DFT results

Calculations on Cu substituting for Ru in Ru2Al3 (I4/mmm) (1 in 10) with mBEEF (remark: doubtful: it includes the strain energy of another functional's geometry) yield a substitution energy E_sub of 1.4 eV.

Calculations on the HfV2P (100) surface (Cmcm) (8.3 Å film) with r²SCAN yield an avg. NN distance r_NN of 2.438 Å, a separation of the film's two opposite outermost atomic planes of 6.932 Å and a minimum nearest-neighbour distance of 2.373 Å.